Task: estimate the RPBE + a Boltzmann size-effect model result for half-Heusler NiSbZn (orientation-averaged, single crystal, diffuse surface scattering (p = 0)) (remark: not checked against measurements; its bulk resistivity comes from a calculation that missed its lab check).
Answer: 295 K resistivity of a square nanowire, 5 nm × 5 nm cross-section 30.8 μΩ cm, 295 K resistivity of a square nanowire, 10 nm × 10 nm cross-section 20.4 μΩ cm, 295 K resistivity of a square nanowire, 20 nm × 20 nm cross-section 15.1 μΩ cm and 295 K resistivity of a square nanowire, 50 nm × 50 nm cross-section 12.0 μΩ cm

Task: estimate the r2SCAN + a Boltzmann size-effect model result for AlCu2Sc [Fm-3m] ((111)-oriented single crystal, current direction [10-1], completely diffuse boundary scattering at the surfaces) (remark: not checked against measurements; its bulk resistivity comes from a calculation that missed its lab check).
Answer: 295 K resistivity of a square nanowire, 5 nm × 5 nm cross-section 42.9 μΩ cm, 295 K resistivity of a square nanowire, 10 nm × 10 nm cross-section 27.7 μΩ cm and 295 K resistivity of a square nanowire, 20 nm × 20 nm cross-section 20.1 μΩ cm

Q: What does r2SCAN + a Boltzmann size-effect model give for Cu2Mg [Fd-3m] ((001)-oriented single crystal, current direction [110], completely diffuse boundary scattering at the surfaces) (remark: not checked against measurements; its bulk resistivity comes from a calculation that missed its lab check)?
A: The 295 K resistivity of a square nanowire, 5 nm × 5 nm cross-section is 16.1 μΩ cm, the 295 K resistivity of a square nanowire, 10 nm × 10 nm cross-section is 10.6 μΩ cm and the 295 K resistivity of a square nanowire, 20 nm × 20 nm cross-section is 7.71 μΩ cm.

Task: estimate the r2SCAN + a Boltzmann size-effect model result for C15 Al2Sc [Fd-3m] ((110) top surface, current along [1-10], single crystal with fully diffuse surfaces) (remark: not checked against measurements; its bulk resistivity comes from a calculation that missed its lab check).
Answer: 295 K resistivity of a square nanowire, 5 nm × 5 nm cross-section 41.9 μΩ cm, 295 K resistivity of a square nanowire, 10 nm × 10 nm cross-section 28.9 μΩ cm and 295 K resistivity of a square nanowire, 20 nm × 20 nm cross-section 22.2 μΩ cm

Q: What does r2SCAN + a Boltzmann size-effect model give for D022 vanadium trialuminide [I4/mmm] (single-crystalline D0_22 phase, (100) top surface, I ∥ [010], specularity parameter p = 0 at all surfaces) (remark: not checked against measurements; its bulk resistivity comes from a calculation that missed its lab check)?
A: The 295 K resistivity of a square nanowire, 5 nm × 5 nm cross-section is 293 μΩ cm, the 295 K resistivity of a square nanowire, 10 nm × 10 nm cross-section is 173 μΩ cm and the 295 K resistivity of a square nanowire, 20 nm × 20 nm cross-section is 109 μΩ cm.

Q: What does r2SCAN + a Boltzmann size-effect model give for AlB2 [P6/mmm] ((11-20) top surface, current in that plane and perpendicular to [0001], single crystal with fully diffuse surfaces) (remark: not checked against measurements; its bulk resistivity comes from a calculation that missed its lab check)?
A: The 295 K resistivity of a square nanowire, 5 nm × 5 nm cross-section is 26.7 μΩ cm, the 295 K resistivity of a square nanowire, 10 nm × 10 nm cross-section is 15.6 μΩ cm and the 295 K resistivity of a square nanowire, 20 nm × 20 nm cross-section is 9.84 μΩ cm.

Q: What does PBEsol + a Boltzmann size-effect model give for CsCl-type RhZn (orientation-averaged, single crystal, diffuse surface scattering (p = 0)) (remark: not checked against measurements; its bulk resistivity comes from a calculation that missed its lab check)?
A: The 295 K resistivity of a square nanowire, 5 nm × 5 nm cross-section is 19.2 μΩ cm, the 295 K resistivity of a square nanowire, 10 nm × 10 nm cross-section is 12.1 μΩ cm, the 295 K resistivity of a square nanowire, 20 nm × 20 nm cross-section is 8.50 μΩ cm and the 295 K resistivity of a square nanowire, 50 nm × 50 nm cross-section is 6.34 μΩ cm.

Task: estimate the r2SCAN + spin-orbit coupling + a Boltzmann size-effect model result for Cu3Sn [P63/mmc] (averaged over orientations, single crystal with fully diffuse surfaces) (remark: not checked against measurements; its bulk resistivity comes from a calculation that missed its lab check).
Answer: 295 K resistivity of a square nanowire, 5 nm × 5 nm cross-section 26.9 μΩ cm, 295 K resistivity of a square nanowire, 10 nm × 10 nm cross-section 17.0 μΩ cm, 295 K resistivity of a square nanowire, 20 nm × 20 nm cross-section 12.0 μΩ cm and 295 K resistivity of a square nanowire, 50 nm × 50 nm cross-section 9.09 μΩ cm

Q: What does r2SCAN + a Boltzmann size-effect model give for α-diplatinum silicide ((001)-oriented single crystal, current in the (001) plane at 90° to [100], completely diffuse boundary scattering at the surfaces) (remark: not checked against measurements; its bulk resistivity comes from a calculation that missed its lab check)?
A: The 295 K resistivity of a square nanowire, 5 nm × 5 nm cross-section is 43.9 μΩ cm, the 295 K resistivity of a square nanowire, 10 nm × 10 nm cross-section is 24.3 μΩ cm and the 295 K resistivity of a square nanowire, 20 nm × 20 nm cross-section is 14.4 μΩ cm.

Task: estimate the PBEsol + a Boltzmann size-effect model result for SrNi2Ge [P63/mmc] (averaged over orientations, single crystal with fully diffuse surfaces) (remark: not checked against measurements; its bulk resistivity comes from a calculation that missed its lab check).
Answer: 295 K resistivity of a square nanowire, 5 nm × 5 nm cross-section 116 μΩ cm, 295 K resistivity of a square nanowire, 10 nm × 10 nm cross-section 72.0 μΩ cm, 295 K resistivity of a square nanowire, 20 nm × 20 nm cross-section 50.2 μΩ cm and 295 K resistivity of a square nanowire, 50 nm × 50 nm cross-section 38.1 μΩ cm

Q: What does r2SCAN + a Boltzmann size-effect model give for C54 titanium digermanide [Fddd] (upper face (110), I parallel to the (110) plane and ⊥ [1-10], single grain, diffuse surfaces (p = 0), lattice axes ordered a < b < c) (remark: not checked against measurements; its bulk resistivity comes from a calculation that missed its lab check)?
A: The 295 K resistivity of a square nanowire, 5 nm × 5 nm cross-section is 42.0 μΩ cm, the 295 K resistivity of a square nanowire, 10 nm × 10 nm cross-section is 27.5 μΩ cm and the 295 K resistivity of a square nanowire, 20 nm × 20 nm cross-section is 20.2 μΩ cm.

Q: What does r2SCAN + a Boltzmann size-effect model give for gallium [Cmcm] ((110)-oriented single crystal, current direction [001], completely diffuse boundary scattering at the surfaces) (remark: not checked against measurements; the lattice has imaginary phonons at 295 K in one or more functionals)?
A: The 295 K resistivity of a square nanowire, 5 nm × 5 nm cross-section is 19.2 μΩ cm, the 295 K resistivity of a square nanowire, 10 nm × 10 nm cross-section is 13.3 μΩ cm and the 295 K resistivity of a square nanowire, 20 nm × 20 nm cross-section is 10.4 μΩ cm.

Q: What does PBEsol + a Boltzmann size-effect model give for LaPt [Cmcm] (orientation-averaged, single crystal, diffuse surface scattering (p = 0)) (remark: not checked against measurements; its bulk resistivity comes from a calculation that missed its lab check)?
A: The 295 K resistivity of a square nanowire, 5 nm × 5 nm cross-section is 40.2 μΩ cm, the 295 K resistivity of a square nanowire, 10 nm × 10 nm cross-section is 28.0 μΩ cm, the 295 K resistivity of a square nanowire, 20 nm × 20 nm cross-section is 21.9 μΩ cm and the 295 K resistivity of a square nanowire, 50 nm × 50 nm cross-section is 18.4 μΩ cm.

Task: estimate the r2SCAN + spin-orbit coupling + a Boltzmann size-effect model result for CaPd5 [P6/mmm] (orientation-averaged, single crystal, diffuse surface scattering (p = 0)) (remark: not checked against measurements; its bulk resistivity comes from a calculation that missed its lab check).
Answer: 295 K resistivity of a square nanowire, 5 nm × 5 nm cross-section 43.8 μΩ cm, 295 K resistivity of a square nanowire, 10 nm × 10 nm cross-section 32.5 μΩ cm, 295 K resistivity of a square nanowire, 20 nm × 20 nm cross-section 26.9 μΩ cm and 295 K resistivity of a square nanowire, 50 nm × 50 nm cross-section 23.6 μΩ cm

Q: What does r2SCAN + a Boltzmann size-effect model give for o-RuScSi ((001)-oriented single crystal, current direction [010], completely diffuse boundary scattering at the surfaces) (remark: not checked against measurements; its bulk resistivity comes from a calculation that missed its lab check)?
A: The 295 K resistivity of a square nanowire, 5 nm × 5 nm cross-section is 57.9 μΩ cm, the 295 K resistivity of a square nanowire, 10 nm × 10 nm cross-section is 51.1 μΩ cm and the 295 K resistivity of a square nanowire, 20 nm × 20 nm cross-section is 47.9 μΩ cm.

Task: estimate the PBEsol + a Boltzmann size-effect model result for NiAs-type CuSn (orientation-averaged, single crystal, diffuse surface scattering (p = 0)) (remark: not checked against measurements; its bulk resistivity comes from a calculation that missed its lab check).
Answer: 295 K resistivity of a square nanowire, 5 nm × 5 nm cross-section 23.2 μΩ cm, 295 K resistivity of a square nanowire, 10 nm × 10 nm cross-section 14.3 μΩ cm, 295 K resistivity of a square nanowire, 20 nm × 20 nm cross-section 9.73 μΩ cm and 295 K resistivity of a square nanowire, 50 nm × 50 nm cross-section 7.02 μΩ cm